{"compound": "Sc2ZrZn6", "space_group": "P6/mmm", "method": "r2SCAN", "absorption of a small sphere in water (400 to 700 nm) [μm²/μm³]": 22, "absorption of a small sphere in water (700 to 1350 nm) [μm²/μm³]": 6.5}
{"compound": "Rh5CuZn4", "space_group": "P4/mmm", "method": "r2SCAN", "absorption of a small sphere in water (400 to 700 nm) [μm²/μm³]": 19, "absorption of a small sphere in water (700 to 1350 nm) [μm²/μm³]": 5.7}
{"compound": "MnCdBr4", "space_group": "P2/m, No. 10", "method": "r2SCAN+U+rVV10", "volume [Å³ per atom]": 27.8}
{"compound": "SnZn2Y5", "space_group": "I4/mcm, No. 140", "method": "r2SCAN", "permittivity at 633 nm (ε1)": -4.1, "permittivity at 633 nm (ε2)": 11}